DFT results

Formula, Symmetry, Theory, Remark, Formation energy [eV per atom], experiment
CuH2N, "P-421m, #113", r2SCAN+rVV10, doubtful: it includes the strain energy of another functional's geometry, 0.14, -
BaMoO4, P21/m, r2SCAN+rVV10, doubtful: it includes the strain energy of another functional's geometry, -2.76, "BaMoO4 (I41/a): formation enthalpy -370 kcal/mol, or -2.67 eV/atom (298 K)"
P2Te5, "C2/m, #12", LDA, -, 0.15, -
IrLiRb2I2Br4, "C2/m, #12", PET-OMAD-S (machine-learned potential), -, -1.18, -
CdZnBeTe3, "Cc, #9", BLYP, doubtful: it includes the strain energy of another functional's geometry, -0.47, -
V2TiC, "Cmcm, #63", PBEsol, -, -0.44, -
ordered Cd0.75Mg0.25Se, "I-42m, #121", PBEsol, -, -0.73, -
Pb2MgI6, "C2/m, #12", optB88-vdW, -, -1.21, -
CuPS, "Pnma, #62", PET-OMAD-S (machine-learned potential), -, -0.28, -
GaNb4GeC2, "P-6m2, #187", PET-OMat-S (machine-learned potential), -, -0.56, -
Al2CaS4, "P-42m, #111", MS2, -, -1.45, -
TiSi4C5, "I-4, #82", MS0, -, -0.14, -
ordered Hf0.25Zr0.5Ti0.25N, "Pmm2, #25", r2SCAN+SOC, doubtful: it includes the strain energy of another functional's geometry, -1.90, -
TaNbCo3Ni, R3m, SevenNet-l3i5 (machine-learned potential), -, -0.23, -
Co2MoHf2Ta, "Fmm2, #42", r2SCAN, -, -0.12, -
Ga2InAg3S6, "C2/m, #12", PBEsol, doubtful: it relaxed to a cell whose proportions differ from the given one's by over 8%, -0.40, -
Ge8S3SeTe4, R-3m, r2SCAN+rVV10, doubtful: it includes the strain energy of another functional's geometry, -0.08, -
ordered Sr2.5Ca0.5GeO, "I4/mmm, #139", r2SCAN, -, -1.60, -
CsRbCaF4, I4mm, PET-MAD-S 1.6 (machine-learned potential), -, -3.51, -
AuAg4In3, P-6m2, AM05, doubtful: it includes the strain energy of another functional's geometry, 0.05, -
Sr2GeTe2F2, P-4m2, PBEsol+SOC, -, -2.12, -
SrPH, R3m, PBEsol+D3, -, -0.91, -
CdMg2O3, "Immm, #71", SCAN+rVV10, -, -2.42, -
Al2Rh3Y, "P6/mmm, #191", HSE06, -, -1.11, -